{"compound": "α-cristobalite SiO2(101) slab bearing 4.9 single silanols (≡Si-OH) per square nanometer of surface", "system": "band of the bend of OH bonded to Al and Si (one mode per cell) at the reacting site after the step O-SiMe3* + AlCl3 → O-AlCl2* + SiMe3Cl (earlier: SiMe3(NMe2) binds at O-H and loses NMe2 as HNMe2), cell area 1.6 nm²", "method": "r2SCAN+rVV10", "remark": "not checked against measurements; the product may have lower forms", "infrared intensity (per cell, field normal to the surface) [km/mol]": 90}